Calculated properties

According to MACE-MPA-0 (machine-learned potential), Pd3Te [I-4] has a lowest optical phonon at the zone centre (negative if imaginary) of 28.02 cm⁻¹.
At the rVV10 level, Sn3Ge2Se10 [C2/m, No. 12] shows a lowest optical phonon at the zone centre (negative if imaginary) of 28.53 cm⁻¹.
At the PBEsol level, Pb4SnS2Se3 [Cm, No. 8] (remark: doubtful: it relaxed to a cell whose proportions differ from the given one's by over 8%) shows a lowest optical phonon at the zone centre (negative if imaginary) of 32.09 cm⁻¹.
At the LDA level, Ca5As4P4 [C2/m, No. 12] shows a lowest optical phonon at the zone centre (negative if imaginary) of 77.03 cm⁻¹.
At the MACE-MPA-0 (machine-learned potential) level, Ti4GeSi [P4/mcc] shows a lowest optical phonon at the zone centre (negative if imaginary) of 97.07 cm⁻¹.
At the PBEsol level, Co4Pt5Ni4 [I4/m] shows a lowest optical phonon at the zone centre (negative if imaginary) of 90.10 cm⁻¹.
According to PET-OMat-S+D3(BJ) (machine-learned potential), Sc2CrH6 [Fm-3m, No. 225] has a lowest optical phonon at the zone centre (negative if imaginary) of 229.0 cm⁻¹.
According to PBEsol, HfTiAg2 [P4mm, No. 99] has a lowest optical phonon at the zone centre (negative if imaginary) of 122.1 cm⁻¹.
At the SevenNet-0 (machine-learned potential) level, Zr5NbC5 [C2/m, No. 12] shows a lowest optical phonon at the zone centre (negative if imaginary) of -111.7 cm⁻¹.
At the PBEsol level, Au3SnSb2 [I4/mmm, No. 139] shows a lowest optical phonon at the zone centre (negative if imaginary) of 15.74 cm⁻¹.
According to Stillinger-Weber (force field), HgZnS2 [Pmc2_1, No. 26] has a lowest optical phonon at the zone centre (negative if imaginary) of 51.33 cm⁻¹.
According to MACE-MPA-0 (machine-learned potential), Pd3Zn2O8 [C2/m, No. 12] has a lowest optical phonon at the zone centre (negative if imaginary) of 111.7 cm⁻¹.
At the PBEsol level, Ba3LaO4 [C2/m] shows a lowest optical phonon at the zone centre (negative if imaginary) of 76.61 cm⁻¹.
According to SevenNet-0 (machine-learned potential), TaFeGe [P-62m, No. 189] has a lowest optical phonon at the zone centre (negative if imaginary) of 61.07 cm⁻¹.
According to r2SCAN, MnPd3Al4 [P4/mmm] (remark: doubtful) has a lowest optical phonon at the zone centre (negative if imaginary) of 78.62 cm⁻¹.
According to PET-OMat-S (machine-learned potential), Sc6PtCu5 [Cmmm, No. 65] has a lowest optical phonon at the zone centre (negative if imaginary) of 45.57 cm⁻¹.
At the r2SCAN level, CaAuAs [P6_3mc, No. 186] (remark: doubtful) shows a lowest optical phonon at the zone centre (negative if imaginary) of 26.35 cm⁻¹.
According to MACE-MPA-0 (machine-learned potential), CoAsTe [P213] has a lowest optical phonon at the zone centre (negative if imaginary) of 95.85 cm⁻¹.
According to PBEsol, In3Ga2P5 [Imm2] has a lowest optical phonon at the zone centre (negative if imaginary) of 58.98 cm⁻¹.
According to PET-MAD-S 1.6 (machine-learned potential), Cd3ZnS3Te [R3m, No. 160] has a lowest optical phonon at the zone centre (negative if imaginary) of 48.56 cm⁻¹.
According to MACE-MPA-0+D3(BJ) (machine-learned potential), BaSiTe3 [P-1, No. 2] has a lowest optical phonon at the zone centre (negative if imaginary) of 22.47 cm⁻¹.
At the SevenNet-l3i5 (machine-learned potential) level, Y2FeCo3 [P6_3/mmc, No. 194] shows a lowest optical phonon at the zone centre (negative if imaginary) of 45.54 cm⁻¹.
At the MACE-MPA-0 (machine-learned potential) level, Nb3V3Pt2 [R32, No. 155] shows a lowest optical phonon at the zone centre (negative if imaginary) of 67.51 cm⁻¹.
According to SevenNet-0 (machine-learned potential), Nb2Mn3Al [P6_3/mmc, No. 194] has a lowest optical phonon at the zone centre (negative if imaginary) of 75.85 cm⁻¹.